formula & symmetry & functional & result \\
\hline
Zr3N2Se2 & R-3m & r2SCAN & shear modulus 38 GPa; Young's modulus 94 GPa \\
tetragonal BaAc2ThGeS3 & P4/mmm & r2SCAN & shear modulus 38 GPa; Young's modulus 97 GPa \\
tetragonal W9Tc11Zn3Si37 & P4mm & r2SCAN & shear modulus 176 GPa; Young's modulus 419 GPa \\
pyrochlore La2Hf2O7 & Fd-3m & PBEsol & shear modulus 92 GPa; Young's modulus 235 GPa \\
triclinic NiIn3V4O16 & P-1 & r2SCAN+U & shear modulus 47 GPa; Young's modulus 119 GPa \\
NaZr2NS2 & P-3m1 & r2SCAN & shear modulus 65 GPa; Young's modulus 160 GPa \\
monoclinic TbLu3Fe4Si8 & Pm & r2SCAN & shear modulus 80 GPa; Young's modulus 202 GPa \\
triclinic Ca2Cu6Pt7AuO24 & P-1 & r2SCAN+U & shear modulus 79 GPa \\
orthorhombic NaCrTiO4 & Pnma & r2SCAN & shear modulus 94 GPa; Young's modulus 235 GPa \\
trigonal CsLa8Au2Ge2As5Te2 & P-3m1 & r2SCAN+rVV10 & shear modulus 27 GPa; Young's modulus 70 GPa \\
monoclinic ordered W0.5Mo0.5O3 & P2_1 & r2SCAN & shear modulus 38 GPa; Young's modulus 84 GPa \\
CaLuSi2 & P21/m & r2SCAN & shear modulus 57 GPa; Young's modulus 138 GPa \\